Calculated properties

low-density a-InGaZnO4 (ρ = 5.24 g/cm³), O atom (bonded to 2 In, 1 Ga and 1 Zn; 3.38 Å from the defect) at an O vacancy holding one H (charge +1; as H on metal; the missing O was bonded to 1 Ga and 2 Zn; nearest metals Ga at 1.6 Å, Zn at 2.0 Å, Zn at 2.1 Å, Zn at 3.4 Å and Ga at 3.6 Å) by DFT-r2SCAN (remark: not checked against measurements; a learned potential made the glass; without the cell's charged background, about 0.2 eV higher per unit of positive charge; with the core hole its sign may differ) -> initial-state O 1s binding energy relative to the average for oxygen in the defect-free film 0.42 eV, O 1s BE shift (initial state only, same atom, defective minus pristine) 0.22 eV